Simulation summary

delta-NbN
functional: r2SCAN meta-GGA
remark: doubtful
mean magnitude of the group velocity on the Fermi surface: 8.880 10⁵ m/s

Al-Cu compound Al2Cu (space group P-3m1, #164), +2.4% (0001) biaxial strain
functional: GGA-PBEsol
remark: doubtful
mean magnitude of the group velocity on the Fermi surface: 9.754 10⁵ m/s

Ti-Co-Cu compound TiCoCu2 (space group P4mm, #99)
functional: r2SCAN meta-GGA
mean magnitude of the group velocity on the Fermi surface: 2.737 10⁵ m/s

Mg-Eu compound MgEu (space group Pm-3m, #221), uniaxial [001] strain of -3%, laterally clamped
functional: r2SCAN meta-GGA
mean magnitude of the group velocity on the Fermi surface: 2.555 10⁵ m/s
highest spin moment of any atom: 6.561 μB

Co-Mo compound CoMo (space group Pm-3m, #221), using the WMo cell parameters
functional: optB88-vdW
remark: doubtful
mean magnitude of the group velocity on the Fermi surface: 3.241 10⁵ m/s

Ca-Mg-Sn compound CaMgSn2 (space group P4/mmm, #123), using the CaZnSn2 cell parameters
functional: LAK
remark: doubtful
mean magnitude of the group velocity on the Fermi surface: 7.286 10⁵ m/s

Co-Ag-Al compound CoAgAl (space group I4mm, #107), uniaxial strain ∥ [001]: -0.8%
functional: GGA-PBE
mean magnitude of the group velocity on the Fermi surface: 4.356 10⁵ m/s
total energy per atom referenced to zero strain: 0.197 meV atom⁻¹
uniaxial stress (tension positive): -0.578 GPa

C1 Ge2 (space group I4/mmm, #139)
functional: optB88-vdW
mean magnitude of the group velocity on the Fermi surface: 8.336 10⁵ m/s

Ge (space group P63/mmc, #194)
functional: DFT-LDA
remark: doubtful
mean magnitude of the group velocity on the Fermi surface: 12.30 10⁵ m/s

Co-Ag-Zn compound CoAgZn2 (space group P4/mmm, #123), -1% (001) biaxial strain
functional: WC
mean magnitude of the group velocity on the Fermi surface: 4.486 10⁵ m/s

Y-Cd compound YCd (space group Pm-3m, #221)
functional: optB88-vdW
mean magnitude of the group velocity on the Fermi surface: 2.935 10⁵ m/s

ordered Zr0.5Hf0.5N (space group P-6m2, #187)
functional: PW91
remark: doubtful
mean magnitude of the group velocity on the Fermi surface: 4.635 10⁵ m/s